Formula	Case	Functional	Remark	Log10 of the net rate per site in s⁻¹, ignoring competing reactions (150 °C)	Log10 of the net rate per site in s⁻¹, ignoring competing reactions (250 °C)	Log10 of the net rate per site in s⁻¹, ignoring competing reactions (350 °C)
amorphous SiO2 with 4.1 OH per nm²	reaction O-H* + HfCl4 → O-HfCl3* + HCl at a full inhibitor layer of butyl(dimethylamino)dimethylsilane (bound by SiMe2(nBu)(NMe2) + H* → SiC6H15* + C2H7N; 2.1 per nm²), less one molecule per cell,, 1.45 nm² cell, gas at 10 Pa	transition-state theory on rev-vdW-DF2//r²SCAN+rVV10	not checked against measurements; one patch of a glass that a learned potential made; the slab has a lower form; with estimated vibrations	2.5	1.9	1.5